Calculated properties

r2SCAN predicts that AgCuSe [Cmcm] has a root mean square displacement (RMSD) of Ag along the crystallographic a axis at 298 K of 0.239 Å, a root-mean-square displacement of silver atoms along b at 298 K of 0.261 Å, an rms thermal displacement of Ag atoms parallel to c at 298 K of 0.157 Å, a root mean square displacement (RMSD) of Cu along the crystallographic a axis at 298 K of 0.146 Å, a root-mean-square displacement of copper atoms along b at 298 K of 0.162 Å and an rms thermal displacement of Cu atoms parallel to c at 298 K of 0.174 Å.
r2SCAN gives BaMg2(PO4)2 [R-3, No. 148] an rms thermal displacement of O atoms parallel to c at 298 K of 0.090 Å and a square root of the mean-square displacement (MSD) of O along an axis normal to c at 298 K of 0.078 Å.
r²SCAN+rVV10 gives BaCaMgAs2 [Cmc2_1, No. 36] a root mean square displacement (RMSD) of Mg along the crystallographic a axis at 298 K of 0.092 Å, a root-mean-square displacement of magnesium atoms along b at 298 K of 0.097 Å, an rms thermal displacement of Mg atoms parallel to c at 298 K of 0.113 Å, a root mean square displacement (RMSD) of As along the crystallographic a axis at 298 K of 0.085 Å, a root-mean-square displacement of arsenic atoms along b at 298 K of 0.093 Å and an rms thermal displacement of As atoms parallel to c at 298 K of 0.105 Å.
r2SCAN predicts that TmBi2O4Br [P4/mmm] has an rms thermal displacement of Br atoms parallel to c at 298 K of 0.129 Å and a square root of the mean-square displacement (MSD) of Br along an axis normal to c at 298 K of 0.114 Å.
r2SCAN gives ScIn2AlO6 [R3] an rms thermal displacement of Sc atoms parallel to c at 298 K of 0.064 Å, a square root of the mean-square displacement (MSD) of Sc along an axis normal to c at 298 K of 0.062 Å, an rms thermal displacement of In atoms parallel to c at 298 K of 0.067 Å, a square root of the mean-square displacement (MSD) of In along an axis normal to c at 298 K of 0.060 Å, an rms thermal displacement of Al atoms parallel to c at 298 K of 0.065 Å and a square root of the mean-square displacement (MSD) of Al along an axis normal to c at 298 K of 0.061 Å.
r2SCAN gives AlB12C2 [Cm, No. 8] a root mean square displacement (RMSD) of Al along the crystallographic a axis at 298 K of 0.048 Å, a root-mean-square displacement of aluminum atoms along b at 298 K of 0.083 Å, an rms thermal displacement of Al atoms parallel to c at 298 K of 0.064 Å, a root mean square displacement (RMSD) of B along the crystallographic a axis at 298 K of 0.058 Å, a root-mean-square displacement of boron atoms along b at 298 K of 0.056 Å and an rms thermal displacement of B atoms parallel to c at 298 K of 0.058 Å.
r²SCAN+rVV10 gives Na3SmBr6 [R-3, No. 148] an rms thermal displacement of Na atoms parallel to c at 298 K of 0.188 Å, a square root of the mean-square displacement (MSD) of Na along an axis normal to c at 298 K of 0.177 Å, an rms thermal displacement of Sm atoms parallel to c at 298 K of 0.120 Å, a square root of the mean-square displacement (MSD) of Sm along an axis normal to c at 298 K of 0.144 Å, an rms thermal displacement of Br atoms parallel to c at 298 K of 0.173 Å and a square root of the mean-square displacement (MSD) of Br along an axis normal to c at 298 K of 0.170 Å.
r²SCAN+U predicts that Sr2Mn(BO3)2 [C2/m] has a root mean square displacement (RMSD) of B along the crystallographic a axis at 298 K of 0.073 Å, a root-mean-square displacement of boron atoms along b at 298 K of 0.072 Å, an rms thermal displacement of B atoms parallel to c at 298 K of 0.080 Å, a root mean square displacement (RMSD) of O along the crystallographic a axis at 298 K of 0.084 Å, a root-mean-square displacement of oxygen atoms along b at 298 K of 0.083 Å and an rms thermal displacement of O atoms parallel to c at 298 K of 0.107 Å.
r2SCAN gives SrMnSn [P4/nmm, No. 129] an rms thermal displacement of Sr atoms parallel to c at 298 K of 0.110 Å, a square root of the mean-square displacement (MSD) of Sr along an axis normal to c at 298 K of 0.101 Å, an rms thermal displacement of Mn atoms parallel to c at 298 K of 0.098 Å, a square root of the mean-square displacement (MSD) of Mn along an axis normal to c at 298 K of 0.110 Å, an rms thermal displacement of Sn atoms parallel to c at 298 K of 0.107 Å and a square root of the mean-square displacement (MSD) of Sn along an axis normal to c at 298 K of 0.091 Å.
r²SCAN+U gives La7Mo7O30 [R-3] an rms thermal displacement of La atoms parallel to c at 298 K of 0.078 Å, a square root of the mean-square displacement (MSD) of La along an axis normal to c at 298 K of 0.081 Å, an rms thermal displacement of Mo atoms parallel to c at 298 K of 0.060 Å, a square root of the mean-square displacement (MSD) of Mo along an axis normal to c at 298 K of 0.066 Å, an rms thermal displacement of O atoms parallel to c at 298 K of 0.089 Å and a square root of the mean-square displacement (MSD) of O along an axis normal to c at 298 K of 0.093 Å.
r²SCAN+U predicts that CoInGaO4 [Imma, No. 74] has a root mean square displacement (RMSD) of Co along the crystallographic a axis at 298 K of 0.071 Å, a root-mean-square displacement of cobalt atoms along b at 298 K of 0.073 Å, an rms thermal displacement of Co atoms parallel to c at 298 K of 0.068 Å, a root mean square displacement (RMSD) of In along the crystallographic a axis at 298 K of 0.068 Å, a root-mean-square displacement of indium atoms along b at 298 K of 0.058 Å and an rms thermal displacement of In atoms parallel to c at 298 K of 0.065 Å.
r2SCAN predicts that CaMg2Ti2O7 [Cmc2_1, No. 36] has a root mean square displacement (RMSD) of Ca along the crystallographic a axis at 298 K of 0.073 Å, a root-mean-square displacement of calcium atoms along b at 298 K of 0.082 Å, an rms thermal displacement of Ca atoms parallel to c at 298 K of 0.078 Å, a root mean square displacement (RMSD) of Mg along the crystallographic a axis at 298 K of 0.073 Å, a root-mean-square displacement of magnesium atoms along b at 298 K of 0.083 Å and an rms thermal displacement of Mg atoms parallel to c at 298 K of 0.083 Å.
r²SCAN+rVV10 gives ZnC6H2O4N2·2H2O [P-1, No. 2] a root mean square displacement (RMSD) of O along the crystallographic a axis at 298 K of 0.133 Å, a root-mean-square displacement of oxygen atoms along b at 298 K of 0.125 Å, an rms thermal displacement of O atoms parallel to c at 298 K of 0.121 Å, a root mean square displacement (RMSD) of N along the crystallographic a axis at 298 K of 0.116 Å, a root-mean-square displacement of nitrogen atoms along b at 298 K of 0.108 Å and an rms thermal displacement of N atoms parallel to c at 298 K of 0.083 Å.
r2SCAN gives Ba3P3N7 [P2/c, No. 13] a root mean square displacement (RMSD) of N along the crystallographic a axis at 298 K of 0.078 Å, a root-mean-square displacement of nitrogen atoms along b at 298 K of 0.079 Å and an rms thermal displacement of N atoms parallel to c at 298 K of 0.080 Å.
r²SCAN+rVV10 predicts that K2LaCl5 [Pnma, No. 62] has a root mean square displacement (RMSD) of K along the crystallographic a axis at 298 K of 0.154 Å, a root-mean-square displacement of potassium atoms along b at 298 K of 0.146 Å, an rms thermal displacement of K atoms parallel to c at 298 K of 0.159 Å, a root mean square displacement (RMSD) of La along the crystallographic a axis at 298 K of 0.128 Å, a root-mean-square displacement of lanthanum atoms along b at 298 K of 0.101 Å and an rms thermal displacement of La atoms parallel to c at 298 K of 0.114 Å.
r²SCAN+rVV10 predicts that AuInTe2 [I-42m, No. 121] has an rms thermal displacement of Au atoms parallel to c at 298 K of 0.155 Å, a square root of the mean-square displacement (MSD) of Au along an axis normal to c at 298 K of 0.166 Å, an rms thermal displacement of In atoms parallel to c at 298 K of 0.179 Å, a square root of the mean-square displacement (MSD) of In along an axis normal to c at 298 K of 0.149 Å, an rms thermal displacement of Te atoms parallel to c at 298 K of 0.160 Å and a square root of the mean-square displacement (MSD) of Te along an axis normal to c at 298 K of 0.146 Å.
r2SCAN predicts that Na3AgO2 [Ibam, No. 72] has a root mean square displacement (RMSD) of Na along the crystallographic a axis at 298 K of 0.108 Å, a root-mean-square displacement of sodium atoms along b at 298 K of 0.109 Å, an rms thermal displacement of Na atoms parallel to c at 298 K of 0.108 Å, a root mean square displacement (RMSD) of Ag along the crystallographic a axis at 298 K of 0.094 Å, a root-mean-square displacement of silver atoms along b at 298 K of 0.091 Å and an rms thermal displacement of Ag atoms parallel to c at 298 K of 0.094 Å.
r²SCAN+rVV10 gives SnGeTe3 [P-31m, No. 162] an rms thermal displacement of Sn atoms parallel to c at 298 K of 0.168 Å, a square root of the mean-square displacement (MSD) of Sn along an axis normal to c at 298 K of 0.123 Å, an rms thermal displacement of Ge atoms parallel to c at 298 K of 0.138 Å, a square root of the mean-square displacement (MSD) of Ge along an axis normal to c at 298 K of 0.114 Å, an rms thermal displacement of Te atoms parallel to c at 298 K of 0.141 Å and a square root of the mean-square displacement (MSD) of Te along an axis normal to c at 298 K of 0.129 Å.
r2SCAN predicts that K3ZrIr2O9 [P6_3/mmc, No. 194] has an rms thermal displacement of O atoms parallel to c at 298 K of 0.090 Å and a square root of the mean-square displacement (MSD) of O along an axis normal to c at 298 K of 0.089 Å.
r2SCAN predicts that CuScS2 [Pnma, No. 62] has a root mean square displacement (RMSD) of Cu along the crystallographic a axis at 298 K of 0.123 Å, a root-mean-square displacement of copper atoms along b at 298 K of 0.126 Å, an rms thermal displacement of Cu atoms parallel to c at 298 K of 0.109 Å, a root mean square displacement (RMSD) of Sc along the crystallographic a axis at 298 K of 0.089 Å, a root-mean-square displacement of scandium atoms along b at 298 K of 0.084 Å and an rms thermal displacement of Sc atoms parallel to c at 298 K of 0.090 Å.
r2SCAN gives ScCoGe [Pnma] a root mean square displacement (RMSD) of Ge along the crystallographic a axis at 298 K of 0.069 Å, a root-mean-square displacement of germanium atoms along b at 298 K of 0.063 Å and an rms thermal displacement of Ge atoms parallel to c at 298 K of 0.074 Å.
r2SCAN predicts that scheelite-type NaIO4 [I41/a] has an rms thermal displacement of Na atoms parallel to c at 298 K of 0.158 Å, a square root of the mean-square displacement (MSD) of Na along an axis normal to c at 298 K of 0.143 Å, an rms thermal displacement of I atoms parallel to c at 298 K of 0.112 Å, a square root of the mean-square displacement (MSD) of I along an axis normal to c at 298 K of 0.099 Å, an rms thermal displacement of O atoms parallel to c at 298 K of 0.130 Å and a square root of the mean-square displacement (MSD) of O along an axis normal to c at 298 K of 0.123 Å.
r2SCAN gives Cs2LiNd(BO3)2 [Pbcm] a root mean square displacement (RMSD) of O along the crystallographic a axis at 298 K of 0.100 Å, a root-mean-square displacement of oxygen atoms along b at 298 K of 0.123 Å and an rms thermal displacement of O atoms parallel to c at 298 K of 0.124 Å.
r²SCAN+U predicts that CoTi2O2(PO4)2 [P2_1/c, No. 14] has a root mean square displacement (RMSD) of P along the crystallographic a axis at 298 K of 0.062 Å, a root-mean-square displacement of phosphorus atoms along b at 298 K of 0.062 Å, an rms thermal displacement of P atoms parallel to c at 298 K of 0.068 Å, a root mean square displacement (RMSD) of O along the crystallographic a axis at 298 K of 0.091 Å, a root-mean-square displacement of oxygen atoms along b at 298 K of 0.085 Å and an rms thermal displacement of O atoms parallel to c at 298 K of 0.091 Å.
r2SCAN gives Dy3CuSnSe7 [P63] an rms thermal displacement of Se atoms parallel to c at 298 K of 0.111 Å and a square root of the mean-square displacement (MSD) of Se along an axis normal to c at 298 K of 0.100 Å.
r2SCAN predicts that Gd2HfO5 [C2/c, No. 15] has a root mean square displacement (RMSD) of Gd along the crystallographic a axis at 298 K of 0.068 Å, a root-mean-square displacement of gadolinium atoms along b at 298 K of 0.081 Å, an rms thermal displacement of Gd atoms parallel to c at 298 K of 0.077 Å, a root mean square displacement (RMSD) of Hf along the crystallographic a axis at 298 K of 0.067 Å, a root-mean-square displacement of hafnium atoms along b at 298 K of 0.061 Å and an rms thermal displacement of Hf atoms parallel to c at 298 K of 0.069 Å.
r2SCAN gives Y3ONS2 [C2/m, No. 12] a root mean square displacement (RMSD) of N along the crystallographic a axis at 298 K of 0.072 Å, a root-mean-square displacement of nitrogen atoms along b at 298 K of 0.074 Å, an rms thermal displacement of N atoms parallel to c at 298 K of 0.082 Å, a root mean square displacement (RMSD) of S along the crystallographic a axis at 298 K of 0.097 Å, a root-mean-square displacement of sulfur atoms along b at 298 K of 0.077 Å and an rms thermal displacement of S atoms parallel to c at 298 K of 0.084 Å.
r2SCAN predicts that LiRhS2 [P-3m1, No. 164] has an rms thermal displacement of Li atoms parallel to c at 298 K of 0.125 Å, a square root of the mean-square displacement (MSD) of Li along an axis normal to c at 298 K of 0.164 Å, an rms thermal displacement of Rh atoms parallel to c at 298 K of 0.081 Å, a square root of the mean-square displacement (MSD) of Rh along an axis normal to c at 298 K of 0.062 Å, an rms thermal displacement of S atoms parallel to c at 298 K of 0.088 Å and a square root of the mean-square displacement (MSD) of S along an axis normal to c at 298 K of 0.075 Å.
r²SCAN+U predicts that NdFeO3 [Pnma, No. 62] has a root mean square displacement (RMSD) of Nd along the crystallographic a axis at 298 K of 0.069 Å, a root-mean-square displacement of neodymium atoms along b at 298 K of 0.067 Å, an rms thermal displacement of Nd atoms parallel to c at 298 K of 0.070 Å, a root mean square displacement (RMSD) of Fe along the crystallographic a axis at 298 K of 0.063 Å, a root-mean-square displacement of iron atoms along b at 298 K of 0.061 Å and an rms thermal displacement of Fe atoms parallel to c at 298 K of 0.062 Å.
r2SCAN predicts that Ca2CuAlO5 [Ima2, No. 46] has a root mean square displacement (RMSD) of Al along the crystallographic a axis at 298 K of 0.063 Å, a root-mean-square displacement of aluminum atoms along b at 298 K of 0.066 Å, an rms thermal displacement of Al atoms parallel to c at 298 K of 0.066 Å, a root mean square displacement (RMSD) of O along the crystallographic a axis at 298 K of 0.084 Å, a root-mean-square displacement of oxygen atoms along b at 298 K of 0.079 Å and an rms thermal displacement of O atoms parallel to c at 298 K of 0.088 Å.
r²SCAN+rVV10 gives BaMnBiF [P4/nmm, No. 129] an rms thermal displacement of Ba atoms parallel to c at 298 K of 0.114 Å, a square root of the mean-square displacement (MSD) of Ba along an axis normal to c at 298 K of 0.095 Å, an rms thermal displacement of Mn atoms parallel to c at 298 K of 0.112 Å, a square root of the mean-square displacement (MSD) of Mn along an axis normal to c at 298 K of 0.110 Å, an rms thermal displacement of Bi atoms parallel to c at 298 K of 0.104 Å and a square root of the mean-square displacement (MSD) of Bi along an axis normal to c at 298 K of 0.100 Å.
r²SCAN+rVV10 gives Mg2GeI6 [P-31m, No. 162] an rms thermal displacement of Mg atoms parallel to c at 298 K of 0.168 Å, a square root of the mean-square displacement (MSD) of Mg along an axis normal to c at 298 K of 0.136 Å, an rms thermal displacement of Ge atoms parallel to c at 298 K of 0.164 Å, a square root of the mean-square displacement (MSD) of Ge along an axis normal to c at 298 K of 0.128 Å, an rms thermal displacement of I atoms parallel to c at 298 K of 0.143 Å and a square root of the mean-square displacement (MSD) of I along an axis normal to c at 298 K of 0.132 Å.